{"formula": "Hf4 Ru5 Ta1", "sg": "P4/mmm, #123", "xc": "r2SCAN", "σ_abs/V for a small spherical nanoparticle in water at λ = 400–700 nm [μm²/μm³]": 9.8, "σ_abs/V for a small spherical nanoparticle in water at λ = 700–1350 nm [μm²/μm³]": 5.5}
{"formula": "Ba2 Bi1 Sn3 Zn4", "sg": "P-4m2, #115", "xc": "r2SCAN", "mean imaginary part of the interband dielectric function from 800 to 2500 nm": 18}
{"formula": "C6H12O4", "sg": "P2/c, #13", "xc": "r2SCAN+rVV10", "electron band mass [m_e]": 16.00}
{"formula": "Cs1 O4 Pt1 Rb2", "sg": "Immm, #71", "xc": "r2SCAN", "electron density-of-states effective mass [m_e]": 19, "N_c at room temperature [cm⁻³]": 2.2e+21, "gap to the next-higher conduction band in the same spin channel [eV]": 0.00, "m_h* [m_e]": 23, "valence-band density-of-states effective mass [m_e]": 16, "VB effective density of states at room temperature [cm⁻³]": 1.7e+21}